[PBE+D3(BJ)] Bi2Te3, sheet: ionization potential = 4.58 eV
[DFT (PBEsol)] Sb₂S₃, two-dimensional (2D) nanosheet: ionization potential = 5.80 eV
[HSEsol] Sc2Se2Te, sheet: ionization potential = 6.10 eV
[PBE+D3(BJ)] InGaSe2, sheet (remark: doubtful): ionization potential = 6.04 eV
[revTPSS] WCrO₆, two-dimensional (2D) nanosheet, +3% in-plane biaxial strain (remark: doubtful): ionization potential = 9.05 eV
[DFT (PBEsol)] CdI2, sheet: ionization potential = 6.30 eV
[DFT (r2SCAN)] HfZrSnS₆, two-dimensional (2D) nanosheet: ionization potential = 6.98 eV
[HSE06@PBE] MoSSe, sheet (remark: doubtful): ionization potential = 5.39 eV